Simulation summary

Within r2SCAN+D4, a sheet of ZnGa2S4 is found to have an electron affinity χ of 3.69 eV.